## O vacancy near the interface of Al2O3/SiO2 on Si(001), depth 2.6 Å in a-SiO2 from interface 4, the lower face of Si(001), with 2 Si nearest neighbours
r2SCAN results
remark: one site in one model; the defect moves or rebonds away from this site; the same calculation in HSE06 missed its lab check
Hubbard U of the defect level, U_eff, with q = +1 as the middle charge state: -0.91 eV

## hexagonal La2O3 (space group P-3m1), Al on La's site next to Zr on La's site, charge 0, spin 1/2, about Cs symmetry, nucleus: La with 7 O at 2.37 to 2.78 Å, 6.43 Å from the atom with the most spin, mean of 2 alike
r2SCAN on HSE06 geometries results
remark: this charge is never the stable one
∫(ρ↑ − ρ↓) dV over the atom's Voronoi cell: 0.002 electrons

## reaction of the NH2O⁻ anion with SiH2(GeH3)–GeH3 (model compound for SiGe) that cleaves the Si–Ge linkage in water, plus 3 explicit H2O, etchant conc. 1 M, proceeding associatively
ωB97M-V/SMD//B3LYP-D4 results
remark: this method missed its lab check; the change with temperature is unreliable; ωB97M-V's barriers for Ge and SiGe are far above those from measured etch rates
Gibbs energy of activation at 80 °C taken as the largest increase from the reactants or any preceding minimum: 42.6 kJ mol⁻¹
decadic logarithm of the Eyring–Polanyi rate per bond in s⁻¹ at 80 °C with etchant at 1 mol dm⁻³: 6.6

## amorphous InGaZnO_x (In/Ga/Zn molar ratio 4/1/1), In atom (bonded to 5 O; 3.90 Å from the defect) at an O vacancy holding two H (charge +2; as one H on metal and a hydroxyl; the missing O was bonded to 3 In and 1 Zn; nearest metals In at 2.1 Å, In at 2.3 Å, Zn at 2.3 Å, In at 2.6 Å and Ga at 3.3 Å)
r2SCAN results
remark: such values missed their lab check, which had only other elements; a learned potential made the glass
C_Q (e²qQ/h) of ¹¹⁵In: -180 MHz
EFG asymmetry parameter η: 0.84

## amorphous ternary oxide containing indium and gallium in a mole ratio of 3 to 1, O atom (bonded to 2 In and 1 Ga; 3.11 Å from the defect) at an O vacancy with one H 2.3 Å away (charge -1; as H on metal; the missing O was bonded to 4 In; the metals nearest to the vacant site are Ga at 1.6 Å, In at 2.2 Å, In at 2.3 Å, In at 2.6 Å and In at 3.7 Å)
HSE06 on r2SCAN geometries results
remark: such values missed their lab check; a learned potential made the glass; it may ionize in a larger cell; metals trap two of the electrons, and in HSE06 such forms are almost never as stable as charge +1
oxygen-17 quadrupolar coupling C_Q: 5.53 MHz

## a parallel bilayer of GaS sliding from AbbA BccB to AbbA CaaC stacking, at -4% biaxial strain, sites lettered from the bottom, anions in capitals
r2SCAN+rVV10 results
remark: not checked against measurements
shear DW energy (FK model): 0.716 eV/nm
line energy of a tensile domain wall in the Frenkel-Kontorova model: 1.194 eV/nm
tensile domain-wall width w from the Frenkel-Kontorova (FK) model: 8.68 nm

## Si(100)-(2×1):H with one H bonded to each Si of every dimer, band of the N-C stretch of CH2 bonded to C and N (mixed with the N-C stretch of CH3 bonded to N; one mode per cell) at the reacting site after the step Si-H* + Hf(NEtMe)4 → Si-NEtMe* + HfH(NEtMe)3, simulation cell of 1.2 nm²
PBEsol results
remark: the product may have lower forms
bond length averaged over the stretching bonds: 1.455 Å

## an Al vacancy near the interface of Si3N4 on the polar faces of Al0.25Ga0.75N, 3.2 Å into the Al0.25Ga0.75N from interface 1, the metal face, (0001), of Al0.25Ga0.75N against Si3N4, at a site bonded to 4 N
HSE06 results
remark: one site in one model; the defect moves or rebonds away from this site
net magnetic moment (spin only) in charge state -3: 0.00 μB
minimum N–N distance across the vacancy (q = -3): 3.50 Å

## Mo(C6H6)_ads → Mo_ads + C6H6_ads on molybdenum (321)
harmonic transition-state theory on rev-vdW-DF2 results
remark: this method missed its lab check on barriers
log₁₀(k_−1/s⁻¹), reverse step, per site with θ = 1 for each reacting adsorbate, T = 300 °C: 10.1

## H at an interstitial site in low-density amorphous InGaZnO4, ρ = 5.24 g cm⁻³, independent structural model 8 with 168 atoms
DD-PBE0 results
remark: a learned potential made the glass; the activation energy is too high, to judge by measurements
activation energy for long-range migration out of the deepest trap site, charge +1: 1.46 eV

## β-Ga2O3 (space group C2/m, #12), Au-for-Ga substitution, on Ga bonded to 6 O at 2.00 Å on average, magnetization 1 μB per cell at charge +1 and 0 μB per cell at charge 0
HSE06 results
remark: such barriers missed their lab check, and real ones can be far lower
classical e⁻ capture barrier (CCD curve crossing, q_initial = +1): 0.20 eV
E_b (Marcus), electron capture, q = +1: 0.24 eV

## dissociation of adsorbed SiH3N(CH3)2 into adsorbed N(CH3)2 and SiH3 on the Co/Si-terminated CoSi(100) surface bearing 8.5 Cl atoms per nm², A = 1.17 nm²
optB88-vdW//rev-vdW-DF2 results
remark: the same calculation in rev-vdW-DF2 missed its lab check on clean surfaces' barriers; the surface itself rearranges; the layer rearranges into a higher form than its reference, and a lower one may exist; a lower path, on which other bonds change too, may exist; only an estimate, as no saddle converged
E_TS − E_IS, with the adsorbed reactant as initial state: 3.97 eV
transition-state energy referenced to the vapor-phase reactant: 3.42 eV